First-principles data

crystal & space group & system & method & remark & result \\
\hline
InGaZnO$_4$ & P2/m, no. 10 & Ga-site Cr, with its cations ordered, net spin 2 μB at charge +1 and 3 μB at charge 0 & hybrid DFT (HSE06) & - & ε(+1/0) − E$_v$ 2.00 eV; E$_c$ − ε(+1/0) 1.02 eV \\
monoclinic HfO2 & P21/c & interstitial H next to interstitial N, net spin 1 μB at charge +3 and 0 μB at charge +2, in a metastable form at charge +2 & DD-r²SCAN & the pair isn't bound at some charges & ε(+3/+2) − E$_v$ 2.31 eV; E$_c$ − ε(+3/+2) 4.27 eV \\
monoclinic As2Se3 & P21/c & interstitial Mg & DD-RSH-CAM & not converged with the cell's size; a lower state may be missing; this method missed its lab check & ε(+2/0) − E$_v$ 1.55 eV; E$_c$ − ε(+2/0) 0.64 eV \\
α-quartz SiO2 & P3221 & Mg on Si's site next to interstitial H, net spin 0 μB at charge +1 and 1 μB at charge 0, in a metastable form at charge +1 & hybrid DFT (HSE06) & it has rearranged away from the named sites & ε(+1/0) − E$_v$ 1.43 eV; E$_c$ − ε(+1/0) 6.39 eV \\
Si$_2$ON$_2$ & Cmc2$_1$, no. 36 & interstitial P atom & DD-RSH-CAM & a lower state may be missing; the host's gap may be too wide; this method missed its lab check & ε(+3/+2) − E$_v$ 1.68 eV; E$_c$ − ε(+3/+2) 6.42 eV; ε(+2/+1) − E$_v$ 2.63 eV; E$_c$ − ε(+2/+1) 5.48 eV; ε(+1/0) − E$_v$ 3.65 eV; E$_c$ − ε(+1/0) 4.46 eV \\
Ru-for-S substitution in a freestanding 2H-phase MoS$_2$ monolayer & - & - & rev-vdW-DF2 & such values missed their lab check & ε(+1/0) − E$_v$ 0.15 eV; E$_c$ − ε(+1/0) 1.57 eV; (+1/0) charge transition level relative to the vacuum level -6.01 eV; ε(0/-1) − E$_v$ 1.56 eV; E$_c$ − ε(0/-1) 0.17 eV; (0/-1) charge transition level relative to the vacuum level -4.60 eV \\
an adatom of Pd on free-standing monolayer InSe & - & - & hybrid DFT (HSE06) & the defect holds the carrier little better than the perfect sheet does; such values missed their lab check & ε(+1/0) − E$_v$ -0.05 eV; E$_c$ − ε(+1/0) 2.32 eV; (+1/0) charge transition level relative to the vacuum level -6.48 eV \\
MgO & - & interstitial Pd atom & r²SCAN with HSE06 band edges & a lower state may be missing; less sure for a partly filled d or f shell; the host's gap may be too narrow & ε(+2/+1) − E$_v$ 2.16 eV; E$_c$ − ε(+2/+1) 4.38 eV; ε(+1/0) − E$_v$ 3.12 eV; E$_c$ − ε(+1/0) 3.42 eV \\
HfSiO4 & I41/amd & Ru on Hf's site & r²SCAN with HSE06 band edges & less sure for a partly filled d or f shell; the host's gap may be too narrow & ε(-1/-2) − E$_v$ 4.91 eV; E$_c$ − ε(-1/-2) 2.33 eV \\
t-ZrO$_2$ & - & O-site S & G₀W₀@r²SCAN + r²SCAN relaxation energies & the host's gap may be too narrow; not converged with the cell's size; not checked against measurements & ε(+2/0) − E$_v$ 2.55 eV \\
Si & - & As–vacancy pair, in its lowest form at each charge & DFT (r2SCAN) & the spin is unsure & ε(0/-1) − E$_v$ 0.60 eV; linear pressure coefficient of ε(0/-1) − E$_{VBM}$ -45 meV/GPa; shift per unit pressure of the (0/-1) trap depth measured from the conduction band edge, E$_C$ − E$_T$ 27 meV/GPa \\
α-Si$_3$N$_4$ & - & Si-site Nb, on the 6c site with 4 N neighbours at a mean 1.74 Å & DD-RSH-CAM & less sure for a partly filled d or f shell; the carriers may be the host's own; a charge may not be stable; this method missed its lab check & ε(-3/-4) − E$_v$ 6.85 eV; E$_c$ − ε(-3/-4) 0.40 eV \\